DFT results

At the LAK with a full core hole on r²SCAN geometries level, an O atom (neighbours Zn at 2.04 Å (which has 5 O), Zn at 2.06 Å (4 O), In at 2.07 Å (5 O), In at 2.10 Å (5 O)) in amorphous InGaZnO4 of low density (5.53 g/cm³) (defect-free, quenched sample 3, 1 eV broadening, energy scale calibrated to ZnO's measured peak) (remark: such values missed their lab check; a learned potential made the glass) shows an onset of the O K-edge absorption (where the cross-section reaches 0.25 Mb) of 531.70 eV, a centroid of the O K-edge absorption (over 528 to 548 eV) of 538.25 eV, a peak energy of the O K-edge absorption (1st of 4 peaks) of 533.4 eV, a peak energy of the O K-edge absorption (2nd of 4 peaks) of 535.0 eV, a peak energy of the O K-edge absorption (3rd of 4 peaks) of 537.4 eV and a peak energy of the O K-edge absorption (4th of 4 peaks) of 544.9 eV.
According to LAK with a full core hole on r²SCAN geometries, the mean spectrum of 8 random O atoms in amorphous In-Ga-Zn oxide (In:Ga:Zn = 5:1:3) (defect-free, quenched sample 1, 1 eV broadening, energy scale calibrated to ZnO's measured peak) (remark: such values missed their lab check; a learned potential made the glass) has an onset of the O K-edge absorption (where the cross-section reaches 0.25 Mb) of 531.62 eV, a centroid of the O K-edge absorption (over 528 to 548 eV) of 538.21 eV and a peak energy of the O K-edge absorption (the only peak) of 533.7 eV.